DFT results

Co single atom on pristine 1H-phase TaS2 monolayer, free-standing, at its final position after adsorption / rev-vdW-DF2 (remark: the same calculation in r2SCAN+rVV10 missed its lab check) / vertical distance from the sheet midplane 1.66 Å
amorphous Ga-Zn oxide (Ga:Zn = 5:1), Ga atom (with a share of the trapped electrons; neighbours O at 1.90, 1.92 and 1.99 Å; nearest metal Ga at 2.48 Å; 3.2 Å from the defect) at interstitial H (charge -1; as a hydroxyl; nearest metals Ga at 2.6 Å, Zn at 2.7 Å, Ga at 3.1 Å, Ga at 3.2 Å and Ga at 3.3 Å) / r2SCAN (remark: such values missed their lab check; a learned potential made the glass; metals trap two of the electrons, and in HSE06 such forms are almost never as stable as charge +1; includes a lasting rearrangement of the glass) / C_Q (e²qQ/h) of ⁷¹Ga -32.3 MHz / EFG tensor asymmetry 0.50
monoclinic hafnium dioxide, Rh interstitial, spin-polarized, total moment 0 μB at charge state +3 and 1 μB at charge state +2 / r2SCAN (remark: a lower electronic state was found; the host also self-traps holes; such barriers missed their lab check, and real ones can be far lower) / classical barrier for hole capture at charge state +2 (configuration-coordinate diagram) 0.14 eV / ΔE_b for h⁺ capture (Marcus), initial charge state +2 0.15 eV
amorphous In-Zn oxide (In:Zn = 1:1), In atom (bonded to 6 O; 3.93 Å from the defect) at interstitial H (charge -1; as H on metal; nearest metals Zn at 1.7 Å, In at 1.8 Å, Zn at 2.5 Å, In at 2.8 Å and Zn at 3.3 Å) / r2SCAN (remark: not checked against measurements; a learned potential made the glass; usually not the lowest form at this charge; without the cell's charged background, about 0.2 eV higher per unit of positive charge; with the core hole its sign may differ) / initial-state chemical shift of the In 1s binding energy from its mean in the defect-free film -0.29 eV / initial-state In 1s core-level binding energy shift relative to the same atom in the defect-free structure 0.05 eV
polar orthorhombic Hf0.5Zr0.5O2 (space group 29) with cation-site Ca at 3.12% and compensating O vacancies on 1.56% of the O sublattice, (001) layer biaxially strained by -3%, one Zr16Hf15CaO63 quasirandom cell, no configurational averaging / r2SCAN+rVV10 (remark: not checked against measurements) / unit-cell dimension a 5.095 Å / lattice constant b 4.894 Å / unit-cell dimension along the c axis 5.191 Å
gas-phase reaction Ni(C2Me2)(CO)3 → Ni(CO)3 + butyne, C2Me2: 2-butyne, butyne: 2-butyne / PBE0-D3(BJ) (remark: this method missed its lab check) / BDE_298 56.7 kJ mol⁻¹ / ΔS_rxn at 298 K and 1 bar 148 J/(mol K)
aqueous half-reaction [SbOF(OH)4]²⁻ + 2 H⁺ + 2 e⁻ ⇌ [SbF(OH)4]²⁻ + H2O / LC-ωPBE-D3(BJ)/SMD//B3LYP-D4 with no outer waters (remark: the same calculation in ωB97M-V/SMD missed its lab check; the method's mean absolute error on like measurements is 0.44 V) / standard redox potential (vs. SHE) 0.25 V
loss of one Cl atom from adsorbed MoO2Cl2 to the Mo(110) surface, leaving MoO2Cl* and Cl*, at a NH precoverage of 10.7 per nm², supercell area of 1.12 nm² / harmonic transition-state theory on rev-vdW-DF2 (remark: this method missed its lab check on clean surfaces' barriers; the layer rearranges into a higher form than its reference, and a lower one may exist; only an estimate, as no saddle converged; may be too fast, as any rise to the separated fragments isn't counted) / log10 k_f(200 °C) in s⁻¹ 4.2 / log10 k_f(300 °C) in s⁻¹ 5.8 / log10 k_f(400 °C) in s⁻¹ 6.9 / log10 γ (reaction probability per gas-phase collision with the surface, no blocking by the layer, 300 °C) 0.0
reaction Ru(tmm)(CO)3* + O* → Ru(tmm)(CO)2* + CO2* on Ru(10-15), tmm: trimethylenemethane / rev-vdW-DF2 (remark: this method puts whole depositions too far uphill) / reaction energy at infinite separation of the adsorbed species -0.02 eV
β-Si3N4(0001) with 6.0 NH2 and 6.0 NH per nm², C atom (in CH3AlCl; bonded to 3 H and Al) of the adsorbed product of the step N-H* + AlMe2Cl → N-AlMeCl* + CH4, coverage 0.67 per nm² / r2SCAN ΔSCF on r2SCAN+rVV10 geometries (remark: its lab check passed, but had no case like this; the product may have lower forms) / binding energy E_b of the carbon 1s level with respect to the vacuum level of the surface without adsorbates (calibrated to one measured line) 287.33 eV
film of HfO2 on SiO2-covered Si(001), O atom (bonded to 1 Si at 1.56 Å and 1 Hf at 2.01 Å with an angle of 126°; 0.1 Å into the amorphous HfO2 from the SiO2/HfO2 interface nearest the channel's upper face) in a stack / PBEsol ΔSCF on HSE06 geometries (remark: atoms' shifts narrowly missed their lab check; one small model of the interface; includes this model's interface dipole) / ΔE_B(O 1s) relative to the average inside the amorphous SiO2 on the upper channel face -1.53 eV / O 1s initial-state shift with respect to the average binding energy in the interior of the amorphous SiO2 on top of the channel -1.09 eV / O 1s final-state shift vs. the mean peak position inside the a-SiO2 on the channel's top face -0.44 eV
isolated slab with 7 metal-atom layers built from bulk P42/nmc Hf0.5Zr0.5O2 in the (110) orientation, indexing cell: 3.6 × 3.6 × 5.2 Å, cation order: alternating Hf/Zr planes, adsorbates: none / PBEsol on r2SCAN+rVV10 geometries (remark: not checked against measurements; the film left that phase as it relaxed, and what it became depends on the search) / surface excess energy per unit area relative to the parent crystal, averaged over both sides 1.271 J m⁻² / ΔE_tot w.r.t. the bulk P21/c phase 403.9 meV per cation / vacuum-level difference ΔE_vac between the two sides (absolute value) 0.09 eV
the gas-phase dissociation BiO → Bi + O / r2SCAN-D4//ωB97X-D3(BJ) (remark: not checked against measurements) / bond dissociation energy at 0 K 3.68 eV
W (tungsten) [Im-3m, no. 229], tensile loading in the [210] direction, uniaxial stress state / r2SCAN / energy relative to the unstrained structure at 15% tensile strain 316.9 meV atom⁻¹
CH3C(CH3)NH* dissociation to CH3C(CH3)N* + H* over ε-TaN(10-11) with N termination / RPBE//rev-vdW-DF2 / activation barrier relative to the adsorbed reactant 1.16 eV / transition-state energy relative to the gas-phase reactant -0.40 eV
aqueous Ti-O scission with HCl as the etching species (TiF3-OTi(OH)3 cluster for TiO2), 1 M pre-complexed etchant, +3 explicit H2O, new metal-ligand bond forms first / r2SCAN-D4/SMD//B3LYP-D4 (remark: this method missed its lab check; includes the metal's uptake of water; the metal may hold too few waters; forms with a further bridge, which can be much lower, were left out) / Gibbs free energy of association of the separated reactants into the reactant complex at 25 °C -23.8 kJ mol⁻¹ / Gibbs free energy change at 25 °C from the separated reactants to transition state 1 (Ti-Cl bond-forming step) -9.4 kJ mol⁻¹ / ΔG(INT1) at 25 °C relative to separated reactants (scissile bond intact, incoming non-water ligand coordinated to the metal) -35.0 kJ mol⁻¹ / ΔG(separated reactants → TS2) at 25 °C (H transfer) -12.4 kJ mol⁻¹ / Gibbs free energy of the second intermediate (bond intact, new non-water ligand on the metal) relative to the separated reactants at 25 °C -16.5 kJ mol⁻¹ / Gibbs free energy of TS3 (Ti-O bond cleavage) relative to the separated reactants at 25 °C 18.2 kJ mol⁻¹
elementary step cyclo[CH(O)CH2CH2CHCHCH2CH2CH]* → cyclo[C(O)CH2CH2CHCHCH2CH2CH]* + H* on the Cu(111) surface / non-spin-polarized r2SCAN+rVV10//rev-vdW-DF2 in VASP (remark: the same calculation in rev-vdW-DF2 missed its lab check; these minima needn't be the lowest) / forward reaction barrier relative to the local minimum directly before the TS 0.405 eV / E_TS − E(local minimum just after the TS) 0.842 eV
gaseous AlHI⁻, singlet, anion of: hydridoiodoaluminium / ωB97X-D3(BJ) / harmonic wave number ν̃ of vibration 1 of 3 in order of increasing energy 232 cm⁻¹ / harmonic wave number ν̃ of vibration 2 of 3 in order of increasing energy 591 cm⁻¹ / harmonic wave number ν̃ of vibration 3 of 3 in order of increasing energy 1511 cm⁻¹
otherwise Cl-covered Si(001)-2×1, reaction SiF4(g) → SiF3* + F* (dissociative adsorption) at the two atoms of one dimer (bare Si and bare Si), 2.36 nm² cell / transition-state theory on rev-vdW-DF2//r2SCAN+rVV10 (remark: r2SCAN+rVV10 missed its lab check on barriers) / log10 of the rate constant (s⁻¹) for reaction from the adsorbed state at 800 °C 9.3
4 ML WSe2 with layer sequence (AbA)(BcB)(CaC)(BcB), stacking notation starts at the bottom, capitals mark anions / rev-vdW-DF2 with spin-orbit coupling (remark: not checked against measurements) / site-averaged electrostatic potential difference φ_2 − φ_1 (layers indexed bottom to top) -42.6 mV / site-averaged electrostatic potential difference φ_3 − φ_2 (layers indexed bottom to top) -51.0 mV / site-averaged electrostatic potential difference φ_4 − φ_3 (layers indexed bottom to top) 40.4 mV
missing O atom near the interface of amorphous Al2O3 with amorphous SiO2, layer: amorphous SiO2, distance from interface 2: 0.1 Å, bonded atoms: 1 Al + 1 Si, Fermi level: VBM of a-Al2O3, reference: O2 molecules / HISS (remark: one site in one model; not converged with the cell's size; not checked against measurements) / E_f (q = 0) 5.79 eV
gas-phase dissociative attachment (e + SiCl(NH2)3 → NH2 + SiCl(NH2)2⁻) / ωB97M-V//ωB97X-D3(BJ) (remark: not checked against measurements) / thermochemical threshold at 0 K 3.17 eV
CuI + AlCl3 → CuCl + AlCl2I (gas-phase ligand exchange) / ωB97X-D3(BJ) / Δ_rS(298 K, 1 bar) 9.6 J/(mol K) / zero-point energy correction to the reaction enthalpy -0.8 kJ mol⁻¹
amorphous In-Ga oxide (In:Ga = 1:2), O atom (neighbours Ga at 1.87 Å (which has 3 O), In at 2.17 Å (6 O), In at 2.21 Å (6 O); 2.49 Å from the defect) at an O vacancy (charge +1; the missing O was bonded to 1 In and 2 Ga; nearest metals Ga at 1.8 Å, Ga at 2.0 Å, In at 2.3 Å, In at 3.3 Å and Ga at 3.5 Å) / LAK on r2SCAN geometries (remark: a learned potential made the glass; it may ionize in a larger cell; this form is never the stable one in HSE06) / s-orbital spin population in the atom's PAW sphere 0.010 electrons / p-electron spin moment of the atom within its PAW sphere 0.074 electrons